Simulation summary

r2SCAN meta-GGA run on (010) 180° domain wall in orthorhombic Pca21 Hf0.5Zr0.5O2, with the tetragonal pattern reversed and the polar layers shifted by half a cell, cations ordered in planes that alternate along a (remark: not checked against measurements) finished: wall energy = 371.9 mJ/m², change in polarization across the wall (with oxygen staying in its cation tetrahedron) = 103.9 μC/cm²
r2SCAN+rVV10 run on the 180° domain wall on (10-10) in wurtzite Al0.500Mg0.250Ti0.250N, the zigzag inversion boundary IDB*, one random arrangement of 216 sites (remark: not checked against measurements) finished: wall energy = 170 mJ/m², mean barrier for the wall to move one step, held flat = 279 mJ/m²
LDA on r2SCAN+rVV10 geometries run on 180° domain wall on the (31-40) plane in wurtzite CdS, stepped IDB* (a kink each 3½ cells), propagating through movement of those kinks (remark: not checked against measurements) finished: wall energy = 137.7 mJ/m², barrier for the whole wall to move one step = 53.6 mJ/m²
r2SCAN+rVV10 run on 180° domain wall on the (10-10) plane in wurtzite Al0.500Zn0.250Ti0.250N, zigzag inversion domain boundary (IDB*), single random configuration of 216 sites (remark: not checked against measurements) finished: wall energy = 188 mJ/m², mean barrier for the wall to move one step, held flat = 308 mJ/m²
r2SCAN on r2SCAN+rVV10 geometries run on the 180° domain wall on (010) in polar orthorhombic (Pca21) Hf0.750Zr0.250O2, with the tetragonal pattern reversed and the polar layers in register, which is locally Pbca, one random arrangement of 168 sites (remark: not checked against measurements) finished: wall energy = -24 mJ/m², mean barrier for the wall to move one step, held flat (with oxygen crossing the cation plane) = 263 mJ/m²
DFT (PBEsol) run on 180° domain wall on the (21-30) plane in wurtzite CuBr, stepped IDB* (a kink each 2½ cells), propagating through movement of those kinks (remark: not checked against measurements) finished: wall energy = -9 mJ/m², barrier for the whole wall to move one step = 45.8 mJ/m², change in polarization across the wall = 60.4 μC/cm²
LDA on r2SCAN+rVV10 geometries run on (100) 180° domain wall in orthorhombic Pca21 ZrO2, tetragonal distortion pattern preserved, polar layers aligned, strain perpendicular to the polar axis of +3% along a and 0% along b (remark: not checked against measurements) finished: wall energy = 236 mJ/m², barrier for the whole wall to move one step (with oxygen staying in its cation tetrahedron) = 103.2 mJ/m²
r2SCAN meta-GGA run on the 180° domain wall on (010) in polar orthorhombic (Pca21) HfO2, with the tetragonal pattern reversed and the polar layers in register, which is locally Pbca, strained across the polar axis by +3% along a and 0% along b (remark: not checked against measurements) finished: wall energy = 28.2 mJ/m², barrier for the whole wall to move one step (with oxygen staying in its cation tetrahedron) = 710.5 mJ/m², change in polarization across the wall (with oxygen staying in its cation tetrahedron) = 87.3 μC/cm²
r2SCAN+rVV10 run on 180° domain wall on the (10-10) plane in wurtzite Al0.833Mg0.083Zr0.083N, zigzag inversion domain boundary (IDB*), single random configuration of 216 sites (remark: not checked against measurements) finished: wall energy = 210 mJ/m²
DFT (PBEsol) run on the 180° domain wall on (21-30) in wurtzite ZnO, an IDB* with a kink every 2½ cells, whose step moves those kinks, at +5% biaxial strain across the polar axis (remark: not checked against measurements) finished: wall energy = 120.7 mJ/m², barrier for the whole wall to move one step = 35.0 mJ/m², change in polarization across the wall = 127.5 μC/cm²
LDA on r2SCAN+rVV10 geometries run on 180° domain wall on the (10-10) plane in wurtzite Al0.870B0.130N, zigzag inversion domain boundary (IDB*), single random configuration of 216 sites (remark: not checked against measurements) finished: wall energy = 259 mJ/m², mean barrier for the wall to move one step, held flat = 491 mJ/m²
r2SCAN on r2SCAN+rVV10 geometries run on the 180° domain wall on (11-20) in wurtzite Al0.333Ga0.667N, the armchair inversion boundary, one random arrangement of 240 sites (remark: not checked against measurements) finished: wall energy = 351 mJ/m², mean barrier for the wall to move one step, held flat = 343 mJ/m²
r2SCAN meta-GGA run on 180° domain wall on the (11-20) plane in wurtzite GaP, armchair domain wall between opposite polarities, +3% biaxial strain transverse to the polar axis (remark: not checked against measurements) finished: wall energy = 231.6 mJ/m², barrier for the whole wall to move one step = 263.4 mJ/m², change in polarization across the wall = 178.7 μC/cm²
r2SCAN+rVV10 run on the 180° domain wall on (11-20) in wurtzite Al0.583Ga0.417N, the armchair inversion boundary, one random arrangement of 240 sites (remark: not checked against measurements) finished: wall energy = 343 mJ/m², mean barrier for the wall to move one step, held flat = 327 mJ/m²
LDA on r2SCAN+rVV10 geometries run on the 180° domain wall on (10-10) in wurtzite Al0.833Sc0.167N, the zigzag inversion boundary IDB*, one random arrangement of 216 sites (remark: not checked against measurements) finished: wall energy = 208 mJ/m², mean barrier for the wall to move one step, held flat = 443 mJ/m²
r2SCAN on r2SCAN+rVV10 geometries run on the 180° domain wall on (10-10) in wurtzite Al0.741Mg0.130Hf0.130N, the zigzag inversion boundary IDB*, one random arrangement of 216 sites (remark: not checked against measurements) finished: wall energy = 167 mJ/m², mean barrier for the wall to move one step, held flat = 345 mJ/m²
r2SCAN+rVV10 run on the 180° domain wall on (21-30) in wurtzite InN, an IDB* with a kink every 2½ cells, whose step moves those kinks, at +2% biaxial strain across the polar axis (remark: not checked against measurements; one structure has almost no gap) finished: wall energy = 226.1 mJ/m², barrier for the whole wall to move one step = 105.2 mJ/m²
DFT (PBEsol) run on 180° domain wall on (11-20) in R3c LiTaO3, ferroelectric Y wall, ε_11 = ε_22 = -3% (3 ∥ polar axis) (remark: not checked against measurements) finished: wall energy = 84.6 mJ/m², barrier for the whole wall to move one step = 45.0 mJ/m², change in polarization across the wall = 134.0 μC/cm²
r2SCAN meta-GGA run on the 180° domain wall on (11-20) in wurtzite MgS, the armchair inversion boundary (remark: not checked against measurements) finished: wall energy = 97.1 mJ/m², barrier for the whole wall to move one step = 104.1 mJ/m², change in polarization across the wall = 108.9 μC/cm²
r2SCAN meta-GGA run on (110)-oriented 180° domain wall in tetragonal BaTiO3, -2.5% in-plane biaxial strain, polar axis out of plane (remark: not checked against measurements) finished: wall energy = 41.4 mJ/m², barrier for the whole wall to move one step = 137.8 mJ/m², change in polarization across the wall = 111.7 μC/cm²
PBEsol on r2SCAN+rVV10 geometries run on 180° domain wall on the (10-10) plane in wurtzite Al0.250In0.750N, zigzag inversion domain boundary (IDB*), single random configuration of 216 sites (remark: not checked against measurements) finished: wall energy = 225 mJ/m², mean barrier for the wall to move one step, held flat = 430 mJ/m²
PBEsol on r2SCAN+rVV10 geometries run on the 180° domain wall on (10-10) in wurtzite Al0.750In0.250N, the zigzag inversion boundary IDB*, one random arrangement of 216 sites (remark: not checked against measurements) finished: wall energy = 233 mJ/m², mean barrier for the wall to move one step, held flat = 513 mJ/m²
r2SCAN on r2SCAN+rVV10 geometries run on 180° domain wall on the (11-20) plane in wurtzite Zn0.583Mg0.417O, a-plane (armchair) inversion domain boundary, one random occupation of 240 lattice sites (remark: not checked against measurements) finished: wall energy = 175 mJ/m², mean barrier for the wall to move one step, held flat = 128 mJ/m²
r2SCAN meta-GGA run on 180° domain wall on the (21-30) plane in wurtzite BeO, array of kinks spaced 2.5 cells apart on an IDB*, wall moves as the kinks move, -2% equibiaxial strain in the (0001) plane (remark: not checked against measurements) finished: wall energy = 263.6 mJ/m², barrier for the whole wall to move one step = 218.3 mJ/m², change in polarization across the wall = 260.1 μC/cm²
r2SCAN+rVV10 run on 180° domain wall on the (10-10) plane in wurtzite Al0.750Sc0.250N, zigzag inversion domain boundary (IDB*), single random configuration of 216 sites (remark: not checked against measurements) finished: wall energy = 167 mJ/m², mean barrier for the wall to move one step, held flat = 386 mJ/m²
LDA on r2SCAN+rVV10 geometries run on 180° domain wall on the (10-10) plane in wurtzite Zn0.833Cd0.167O, zigzag inversion domain boundary (IDB*), single random configuration of 216 sites (remark: not checked against measurements) finished: wall energy = 168 mJ/m², mean barrier for the wall to move one step, held flat = 252 mJ/m²
r2SCAN meta-GGA run on 180° domain wall on the (21-30) plane in wurtzite MgTe, array of kinks spaced 2.5 cells apart on an IDB*, wall moves as the kinks move, -3% equibiaxial strain in the (0001) plane (remark: not checked against measurements) finished: wall energy = 97.4 mJ/m², barrier for the whole wall to move one step = 70.2 mJ/m², change in polarization across the wall = 95.0 μC/cm²
r2SCAN+rVV10 run on the 180° domain wall on (21-30) in wurtzite GaN, an IDB* with a kink every 2½ cells, whose step moves those kinks (remark: not checked against measurements) finished: wall energy = 389.9 mJ/m², barrier for the whole wall to move one step = 209.3 mJ/m², field that removes the barrier for the whole wall to move at 0 K = 26 MV/cm, change in polarization across the wall = 268.4 μC/cm²
HSE06 on r2SCAN+rVV10 geometries run on the 180° domain wall on (21-30) in wurtzite Al0.917Y0.083N, an IDB* with a kink every 2½ cells, whose step moves those kinks, one random arrangement of 216 sites (remark: not checked against measurements) finished: wall energy = 253 mJ/m²
PBEsol on r2SCAN+rVV10 geometries run on 180° domain wall on the (10-10) plane in wurtzite Ga0.917La0.083N, zigzag inversion domain boundary (IDB*), single random configuration of 216 sites (remark: not checked against measurements) finished: wall energy = 210 mJ/m², mean barrier for the wall to move one step, held flat = 503 mJ/m²
r2SCAN meta-GGA run on the 180° domain wall on (11-20) in wurtzite BN, the armchair inversion boundary (remark: not checked against measurements) finished: wall energy = 926 mJ/m², barrier for the whole wall to move one step = 965.2 mJ/m², change in polarization across the wall = 425.5 μC/cm²
HSE06 on r2SCAN+rVV10 geometries run on 180° domain wall on the (11-20) plane in wurtzite Al0.792B0.208N, a-plane (armchair) inversion domain boundary, one random occupation of 240 lattice sites (remark: not checked against measurements; a lower form on the path isn't counted) finished: wall energy = 340 mJ/m²